First-principles data

| Compound | Symmetry | Case | Theory | Remark | Result |
|---|---|---|---|---|---|
| HfO$_2$/SiO$_2$/Si$_{0.75}$Ge$_{0.25}$(001) (channel strained to Si) | - | Si atom (bonded to 3 Si at 2.35 to 2.41 Å; 2.2 Å from the defect's centre; 7.3 Å into the Si0.75Ge0.25 from the Si0.75Ge0.25/SiO2 interface at the channel's lower face) at a Si vacancy (charge -1; spin moment 1 μB; 7.3 Å into the Si0.75Ge0.25 from the Si0.75Ge0.25/SiO2 interface at the channel's upper face) in a stack | HSE06 ΔSCF | atoms' shifts narrowly missed their lab check; one small model of the interface; the alloy is an ordered stand-in; the mean of any spin-split line; includes a move of the unpaired electrons, which photoemission may not show; the frozen core made Si's shifts 12% too large in test molecules | Si 2p core-level shift (CLS) from the mean binding energy inside the Si$_{0.75}$Ge$_{0.25}$ in the absence of the defect -0.85 eV |
| theta-Al2O3 | C2/m | Ga on Al's site next to interstitial H, charge +1, C1 symmetry, atom: the defect's H, with 2 O as neighbours | DFT-r2SCAN | - | largest eigenvalue of the on-site force-constant matrix (all other atoms held fixed) 10.4 eV/Å²; intermediate principal value of the onsite force-constant tensor Φ$_{ii}$ (all other atoms clamped) 7.34 eV/Å²; on-site force constant along the softest direction (all other atoms fixed) 7.23 eV/Å²; decrease in harmonic zero-point energy on replacing hydrogen with deuterium 79 meV |
| diamond-structure Si (Fd-3m) in which V replaces 1.56% of the atoms (N_V = 7.7×10²⁰ cm⁻³) | - | periodic array of neutral dopants, at the undoped r2SCAN lattice, no spin-orbit coupling | HSE06 on r2SCAN geometries | not checked against measurements; its carriers are neither clearly free nor bound | band velocity ratio to the undoped crystal, valence band, unfolded from the dopant superlattice, at the one-hole-per-dopant level 0.75; unfolded valence-band spectral weight retained at the filling level for one hole per dopant atom 71 %; V contribution to the valence band at the one-hole-per-dopant level 15 %; pre-doping valence-band weight on the substituted host atom at the energy reached by one hole per dopant 1.6 % |
| monoclinic HfO2 | P21/c | Sn on Hf's site next to W on Hf's site, charge +2 | DFT-r2SCAN | such values missed their lab check | initial-state O 1s core-level binding energy shift relative to the pristine crystal for an atom 1.1 Å from the defect center 1.24 eV; initial-state O 1s core-level binding energy shift relative to the pristine crystal for an atom 1.5 Å from the defect center 1.00 eV; initial-state O 1s core-level binding energy shift relative to the pristine crystal for an atom 2.4 Å from the defect center 1.72 eV; initial-state O 1s core-level binding energy shift relative to the pristine crystal for an atom 2.5 Å from the defect center 0.70 eV; mean initial-state O 1s binding energy shift of 2 atoms at 2.8 Å from the defect centre, relative to the pristine crystal 0.50 eV; initial-state O 1s core-level binding-energy shift relative to the perfect crystal (single atom 3.0 Å from the defect center, lower value of the 2 inequivalent sites at that distance) 0.50 eV |
| ScF3(100) at its fivefold site | - | ligand transfer F* + SiCl2(CH3)2 → Cl* + SiFCl(CH3)2, which hands Cl to a top Sc atom (originally bonded to 5 F), 1.62 nm² cell | RPBE//r2SCAN+rVV10 | not checked against measurements | energy of the deepest well located, relative to the separated reactants -0.46 eV; reaction energy from the most strongly bound state found to the separated products 0.37 eV |
| clean monoclinic ZrO$_2$(001) surface | - | C atom (in C5H7O2; bonded to O and 2 C; one of 2 alike) of reacted acetylacetone (enol) (split into C5H7O2 (on Zr) and H (on O)), coverage 0.93 per nm² | PBEsol ΔSCF on r2SCAN+rVV10 geometries | not checked against measurements; the surface is metastable, as it has a lower form; other products may be lower; less sure, as electrons probably drifted into a level that the hole pulls down | C 1s core-level shift (CLS) vs. C bonded to O and 2 C in gas-phase Hacac (C–O 1.25 Å, C–C 1.43–1.50 Å) 0.00 eV |
| amorphous indium-gallium oxide (3:1 In:Ga) | - | In atom (bonded to 5 O; to 6 O without the defect; 2.77 Å from the defect) at an O vacancy holding one H (charge +1; as H on metal; the missing O was bonded to 4 In; nearest metals In at 1.9 Å, In at 2.3 Å, In at 2.6 Å, In at 2.8 Å and In at 3.3 Å) | DFT-r2SCAN | such values missed their lab check, which had only other elements; a learned potential made the glass | ¹¹⁵In C_Q -377 MHz; asymmetry parameter of the nuclear quadrupole interaction 0.44 |
| α-cristobalite SiO2(101) with 4.9 single silanols per nm² | - | reaction La-O-H* + ZrCl4 → La-O-ZrCl3* + HCl (next cycle's ligand exchange; following O-H* + LaCp3 → O-La(C5H5)2* + CpH and then O-La(C5H5)2* + H2O → O-La(C5H5)(OH)* + CpH and then O-La(C5H5)(OH)* + H2O → O-La(OH)2* + CpH; the grafted La is bonded to two O and two OH of the surface), 1.63 nm² cell | transition-state theory on r2SCAN+rVV10 | this method missed its lab check on barriers; a lower path may exist; the products lie above the transition state; the starting surface has a lower form | log10 of the rate constant (s⁻¹) for reaction from the adsorbed state at 100 °C -1.2; log10 of the rate constant (s⁻¹) for reaction from the adsorbed state at 200 °C 2.0; log10 of the rate constant (s⁻¹) for reaction from the adsorbed state at 300 °C 4.0; log10 of the rate constant (s⁻¹) for reaction from the adsorbed state at 400 °C 5.5 |
| amorphous InGaZnO$_4$ with a surface OH density of 6.9 nm⁻² | - | band of the O-H stretch of OH bonded to Ga (one mode per cell) at the reacting site before the step O-H* + SiMe3(NMe2) → O-SiMe3* + HNMe2, 1.2 nm² cell | DFT-PBEsol | not checked against measurements; one small patch, and a learned potential made the glass | IR intensity per cell with the field normal to the surface 12 km/mol |
| bare Ge(100) in the p(2×2) buckled-dimer reconstruction | - | surface Ge atom (bonded to 3 Ge, and to O of the adsorbate; 0.6 Å below the adsorbate-free surface's top heavy atom; one of 2 alike) beside intact adsorbed O2, coverage 0.78 per nm² | r2SCAN ΔSCF on r2SCAN+rVV10 geometries | a 3p hole stands in for the 3d one; at best metastable, as a reacted form is lower | binding energy E$_b$ of the germanium 3d5/2 level with respect to the vacuum level of the surface without adsorbates (calibrated to one measured line) 33.89 eV; Ge 3d5/2 CLS relative to the substrate component 0.09 eV; Ge 3d5/2 XPS shift due to initial-state effects, measured from the substrate's own peak -0.06 eV; Ge 3d5/2 XPS shift due to final-state effects, measured from the substrate's own peak 0.15 eV |
| InAlP$_2$ (P-4m2) with 3.12% of the P sites occupied by Se (6.8×10²⁰ cm⁻³) | - | ordered alloy, periodic array of neutral dopants, at the undoped r2SCAN lattice, no spin-orbit coupling | LAK on r2SCAN geometries | the same calculation in HSE06 missed its lab check | calculated E$_g$(charged) − E$_g$(neutral) for the undoped host with as many extra electrons in jellium 0.001 eV |
| an adlayer of AlCl on Al-terminated NiAl(100) | - | 1.0 nm² cell | rev-vdW-DF2 | - | work function of the adsorbate-covered surface at 1.0 per nm² 5.10 eV; mean atoms-in-molecules (Bader) net charge per adsorbate at 1.0 per square nanometre -0.09 e; work function of the adsorbate-covered surface at 3.0 per nm² 5.02 eV; mean atoms-in-molecules (Bader) net charge per adsorbate at 3.0 per square nanometre -0.35 e; work function of the adsorbate-covered surface at 4.0 per nm² 5.34 eV; mean atoms-in-molecules (Bader) net charge per adsorbate at 4.0 per square nanometre -0.31 e |
| loss of one H atom from adsorbed N$_2$H$_4$ to the Ru(0001) surface, leaving NH$_2$NH* and H*, at a CH$_3$ precoverage of 5.9 per nm² | - | 1.02 nm² cell | rev-vdW-DF2 | not checked against measurements | reaction energy with each species adsorbed separately -0.58 eV |
| borophosphosilicate glass with three B and two P to 14 Si (modelled as Si28B6P4O75) | - | reaction P-O + HBr → P-Br + H-O of one molecule with one P-O bond, at one 1.56 Å bond picked for a low transition state, with the attacked P bonded to 4 O, and the leaving O to 1 B and 1 P at an angle of 110° to the bond | PBE0-D3(BJ) on r2SCAN+rVV10 geometries | the glass is a bond-switching model; the molecule is no longer intact at the start | calculated cell bandgap at the Γ point with the molecule adjacent, prior to reaction 6.24 eV |
| the reaction SiCl3F* → SiCl2F* + Cl* on Si/Ti-terminated C54-TiSi2(131) (axes a < b < c) | - | - | harmonic transition-state theory on rev-vdW-DF2 | this method missed its lab check on barriers | log10 of the forward rate coefficient in s⁻¹ at 200 °C 10.1; log10 of the forward rate coefficient in s⁻¹ at 300 °C 10.5; log10 of the forward rate coefficient in s⁻¹ at 400 °C 10.9; log10 of the reverse reaction rate per site in s⁻¹ at unit coverages and 300 °C -11.3; log10 of the reactive sticking coefficient at 300 °C -0.2 |
| β-Si3N4(0001) with 6.0 NH2 and 6.0 NH per nm² | - | band of the bend of CH bonded to two C and Ru (mixed with the wag of CH2 bonded to two C; the 2nd highest in wavenumber of 7 such; one mode per cell) at the reacting site after the step Ru(chd)(CO)3 → Ru(chd)(CO)2* + CO (chd = 1,3-cyclohexadiene), 1.5 nm² cell | DFT-PBEsol | such values missed their lab check in r2SCAN+rVV10; the product may have lower forms | harm. freq. 1300 1/cm |